{"compound": "Li + Os system (two neutral atoms in free space)", "system": "lowest-energy state found, separate α and β spatial orbitals", "method": "scalar-relativistic Hartree-Fock", "remark": "unlike r2SCAN's", "2M_S at R = 1.2 Å": 3}
{"compound": "F + Nb system (two neutral atoms in free space)", "system": "lowest-energy state found, separate α and β spatial orbitals", "method": "scalar-relativistic LDA", "remark": "unlike r2SCAN's", "2M_S at R = 0.7 Å": 0.00, "2M_S at R = 1.1 Å": 2, "2M_S at R = 1.2 Å": 2, "2M_S at R = 1.5 Å": 2, "2M_S at R = 1.6 Å": 2}